Simulation summary

Q: What does r2SCAN+rVV10 give for TlBa2YS5 (Cmc21, no. 36)?
A: The E above hull is 0.0 meV/atom, the cohesive energy of the solid is 4.85 eV/atom, the volumetric mass density is 5.05 g/cc and the spin-orbit-corrected formation energy per atom is -1.894 eV/atom.

Q: What does DFT (r2SCAN) give for Sr2MgRh4Sn3 (P-4m2, no. 115)?
A: The ε2 at 0.5 eV excluding the intraband (Drude) term is 65, the ε2 at 0.75 eV excluding the intraband (Drude) term is 46, the ε2 at 1 eV excluding the intraband (Drude) term is 35, the ε2 at 1.25 eV excluding the intraband (Drude) term is 27, the ε2 at 1.5 eV excluding the intraband (Drude) term is 19 and the ε2 at 2 eV excluding the intraband (Drude) term is 15.

Task: estimate the DFT (r2SCAN) result for MgAg6Al (P-6m2, no. 187).
Answer: Ag 4d PDOS at EF (states/eV/Ag atom) 0.043 and Al 3p PDOS at EF (states/eV/Al atom) 0.49

Q: What does DFT (r2SCAN) give for NpRhIr2B2 (Cmmm, no. 65)?
A: The DOS at the Fermi level is 0.41 per eV per atom.

Q: What does r2SCAN+rVV10 give for RaPbBr4 (P4/mmm, no. 123)?
A: The Ra-site Vzz is -6.96 ×10²¹ V/m², the asymmetry parameter of the electric field gradient at Ra is 0.00, the Pb-site Vzz is 1.24 ×10²¹ V/m², the asymmetry parameter of the electric field gradient at Pb is 0.00, the Br-site Vzz is 8.18 ×10²¹ V/m² and the asymmetry parameter of the electric field gradient at Br is 0.94.

Task: estimate the DFT (r2SCAN) result for K2LiIF6 (P-1, no. 2).
Answer: E_f -2.4 eV/atom

Task: estimate the hybrid DFT (HSE06) result for CoOs2F12 (P-1, no. 2).
Answer: largest sphere-integrated Co moment magnitude 2.65 μB, largest sphere-integrated Os moment magnitude 1.38 μB and largest sphere-integrated F moment magnitude 0.16 μB

Task: estimate the r2SCAN+U shifted to the HSE06 gap result for RbCeZn2Cl8 (R-3).
Answer: ordinary refractive index at 589 nm 1.65 and refractive index along the c axis at 589 nm 1.66

Q: What does DFT (r2SCAN) give for YScPtAg (P4mm, no. 99)?
A: The E_f is -0.8 eV/atom.

Task: estimate the DFT (r2SCAN) result for Sc4Cu3Ga (R-3m).
Answer: Ga 4p PDOS per atom integrated over occupied states 2.9 and centre of gravity of the occupied Ga 4p states with respect to the Fermi energy -2.28 eV

Q: What does DFT (r2SCAN) give for CaAg2SnSe4 (Imma, no. 74)?
A: The centre of gravity of the occupied Se 4p states with respect to the Fermi energy is -2.49 eV.

Q: What does DFT (r2SCAN) give for CsPuSbO6 (Imma, no. 74)?
A: The E above hull is 40 meV/atom, the cohesive energy of the solid is 4.77 eV/atom, the volumetric mass density is 6.49 g/cc and the spin-orbit-corrected formation energy per atom is -2.208 eV/atom.

Q: What does r2SCAN+rVV10 give for Rb3La3ZrTe8 (R-3m, no. 166)?
A: The computed direct band gap with SOC is 1.08 eV.

Q: What does r2SCAN+U give for Ca2NbWO6 (P21/c, no. 14)?
A: The Nb 4d PDOS per atom integrated over occupied states is 2.6, the mean energy of the filled niobium 4d states measured from the valence band edge is -5.86 eV, the W 5d PDOS per atom integrated over occupied states is 4.0, the mean energy of the filled tungsten 5d states measured from the valence band edge is -3.25 eV, the O 2p PDOS per atom integrated over occupied states is 5.1 and the mean energy of the filled oxygen 2p states measured from the valence band edge is -4.56 eV.

Q: What does DFT (r2SCAN) give for WPt9In2 (P4/mmm, no. 123)?
A: The stiffness coefficient c11 is 325 GPa, the stiffness coefficient c12 is 202 GPa, the stiffness coefficient c13 is 189 GPa, the stiffness coefficient c33 is 310 GPa, the stiffness coefficient c44 is 94.5 GPa and the stiffness coefficient c66 is 109 GPa.

Task: estimate the DFT (r2SCAN) result for CoRh9Pt2 (P4/mmm, no. 123).
Answer: Co 3d PDOS per atom integrated over occupied states 7.5, centre of gravity of the occupied Co 3d states with respect to the Fermi energy -3.05 eV, Rh 4d PDOS per atom integrated over occupied states 8.2, centre of gravity of the occupied Rh 4d states with respect to the Fermi energy -2.98 eV, Pt 5d PDOS per atom integrated over occupied states 8.8 and centre of gravity of the occupied Pt 5d states with respect to the Fermi energy -4.05 eV

Task: estimate the DFT (r2SCAN) result for Sc3NiAl3Sn2 (P-62m, no. 189).
Answer: Sn 5s PDOS per atom integrated over occupied states 1.3, centre of gravity of the occupied Sn 5s states with respect to the Fermi energy -8.28 eV, Sn 5p PDOS per atom integrated over occupied states 3.2 and centre of gravity of the occupied Sn 5p states with respect to the Fermi energy -3.14 eV

Q: What does r2SCAN+U give for Cr2(PO4)3 (R-3c, no. 167)?
A: The saturation magnetisation μ_0M_s is 0.16 T and the Fermi-level spin polarization is 100 %.

Q: What does DFT (r2SCAN) give for ordered Hf0.5Ti1.5Sb (Pmc21, no. 26)?
A: The E_f is -0.5 eV/atom.

Q: What does r2SCAN+rVV10 give for Ag2SnTe2Se (Cmc21, no. 36)?
A: The stiffness coefficient c44 is 8.5 GPa, the stiffness coefficient c55 is 11.1 GPa and the stiffness coefficient c66 is 10.9 GPa.

Task: estimate the DFT (r2SCAN) result for Nb2MoRh9 (P4/mmm).
Answer: Nb 4d PDOS at EF (states/eV/Nb atom) 0.27, Mo 4d PDOS at EF (states/eV/Mo atom) 0.52 and Rh 4d PDOS at EF (states/eV/Rh atom) 0.55

Q: What does DFT (r2SCAN) give for SrMg2MnSe4 (Cmcm)?
A: The density of states effective mass for electrons is 1.3 m₀, the effective DOS Nc (T = 300 K) is 3.8e+19 cm⁻³, the separation between the lowest conduction band and the next one of the same spin is 0.03 eV, the hole mass is 1.3 m₀, the valence band DOS mass is 1.7 m₀ and the Nv at room temperature is 5.5e+19 cm⁻³.

Q: What does DFT (r2SCAN) give for Sr8Rh2Pd (P-1, no. 2)?
A: The resistivity–mean free path product along the worst axis is 50.7 ×10⁻¹⁶ Ω m² and the spin polarization of the current is 5 %.

Q: What does DFT (r2SCAN) give for MnAu2 (Pnma, no. 62)?
A: The computed band gap Eg is 0.0 eV.